| Formula | Symmetry | Case | Functional | Result | experiment |
|---|---|---|---|---|---|
| LiNbO2 (lithium niobium oxide) | P63/mmc, No. 194 | +2% [11-20] uniaxial strain | PET-MAD-S 1.6+D3(BJ) (machine-learned potential) | energy relative to the unstrained cell 3.974 meV/atom; uniaxial stress, positive in tension 6.675 GPa | - |
| AlN (aluminum nitride) | P42/mnm, No. 136 | -3% [110] uniaxial strain | PBEsol on HSE06 bands + SOC | electron mobility at 300 K (mean over directions) 1065 cm²/(V s); electron mobility at 300 K (along the stress) 1027 cm²/(V s); electron mobility at 300 K (across the stress, on average) 1084 cm²/(V s); hole mobility at 300 K (mean over directions) 120.6 cm²/(V s); hole mobility at 300 K (along the stress) 231.4 cm²/(V s); hole mobility at 300 K (across the stress, on average) 65.16 cm²/(V s) | unstrained AlN (P63mc): electron mobility = 426 cm²/(V s); unstrained AlN (wurtzite, P63mc): hole mobility = 14 cm²/(V s) (300 K, intrinsic) |
| ZrSe3 (zirconium selenide) | P21/m, No. 11 | (001) in-plane biaxial strain of +3%, no out-of-plane cell relaxation | GFN1-xTB (tight binding) | energy relative to the unstrained cell 15.37 meV/atom; mean in-plane stress, positive in tension 3.482 GPa | - |
| LiGaSSe | Cm, No. 8 | - | HSE06+D3(BJ) | theoretical band gap 1.62 eV | - |